Calculated properties

PtCoB2 (I-4m2), (001)-plane biaxial strain: +1% | CHGNet 0.3.0 (machine-learned potential) | ΔE vs. the undeformed cell 0.751 meV per atom | mean in-plane stress σ_∥ (positive = tensile) 1.300 GPa
Li9Ge4 (P6_3/mmc), +2.4% [0001] uniaxial strain | PET-MAD-S 1.6 (machine-learned potential) | ΔE vs. the undeformed cell 2.829 meV per atom | uniaxial stress (tension positive) 2.327 GPa
In5Ga2PAs6 (R3m), (0001)-plane biaxial strain: +0.75% | SevenNet-0 (machine-learned potential) | ΔE vs. the undeformed cell 0.876 meV per atom | mean in-plane stress σ_∥ (positive = tensile) 0.663 GPa
ordered GaP0.75Sb0.25 (Amm2), +0.5% [100] uniaxial strain | PET-OMAD-S (machine-learned potential) | ΔE vs. the undeformed cell 0.163 meV per atom | uniaxial stress (tension positive) 0.461 GPa
ordered Mg0.5Zn0.5SnO3 (R3), ε_biax = +1.5% in the (0001) plane, all other strains zero | rigid-ion Morse (force field) | ΔE vs. the undeformed cell 6.165 meV per atom | mean in-plane stress σ_∥ (positive = tensile) 5.609 GPa
InScO3 (P63/mmc), +0.5% biaxial strain in the (0001) plane | MACE-MPA-0 (machine-learned potential) | ΔE vs. the undeformed cell 0.630 meV per atom | mean in-plane stress σ_∥ (positive = tensile) 1.515 GPa
MoSe2, sheet, +2% biaxial strain in its plane | MACE-MPA-0+D3(BJ) (machine-learned potential) | ΔE vs. the undeformed cell 9.622 meV per atom | mean in-plane 2D stress (positive = tensile) 2.313 N/m
InGaAsSb (Pmm2), +2.4% biaxial strain in the (100) plane | PET-MAD-S 1.6 (machine-learned potential) | ΔE vs. the undeformed cell 10.31 meV per atom | mean in-plane stress σ_∥ (positive = tensile) 2.360 GPa
ordered W0.5Mo0.5Se2 (P-6m2), +3.6% shear, axes [1-100] and [11-20] | SevenNet-l3i5+D3(BJ) (machine-learned potential) | ΔE vs. the undeformed cell 3.171 meV per atom | shear stress τ 1.410 GPa
Ta2W (Fmmm), +1.5% axial strain along [100] at fixed cross-section | EAM (force field) | ΔE vs. the undeformed cell 3.642 meV per atom | uniaxial stress (tension positive) 4.477 GPa
ordered Na0.5Li0.5NbO3 (R3), (0001)-plane biaxial strain: -1% | CHGNet 0.3.0 (machine-learned potential) | ΔE vs. the undeformed cell 1.044 meV per atom | mean in-plane stress σ_∥ (positive = tensile) -1.399 GPa
GeSc2SeTe3 (Imm2), +3% [010] uniaxial strain | LDA | ΔE vs. the undeformed cell 9.693 meV per atom | uniaxial stress (tension positive) 4.020 GPa
ordered Ba0.5Sr0.5TiO3 (Pmm2), (100)-plane biaxial strain: +1% | PET-OMat-S+D3(BJ) (machine-learned potential) | ΔE vs. the undeformed cell 1.757 meV per atom | mean in-plane stress σ_∥ (positive = tensile) 2.185 GPa
La2O3 (P-3m1), (10-10)-plane biaxial strain: -2.4% | r2SCAN+D4 | ΔE vs. the undeformed cell 7.868 meV per atom | mean in-plane stress σ_∥ (positive = tensile) -3.316 GPa
HfZr2S6 (P-3m1), ε_biax = -3.6% in the (10-10) plane, all other strains zero | LDA | ΔE vs. the undeformed cell 39.76 meV per atom | mean in-plane stress σ_∥ (positive = tensile) -10.49 GPa
cubic perovskite LaAlO3, -0.8% [111] uniaxial strain | PET-OMat-S (machine-learned potential) | ΔE vs. the undeformed cell 0.785 meV per atom | uniaxial stress (tension positive) -2.869 GPa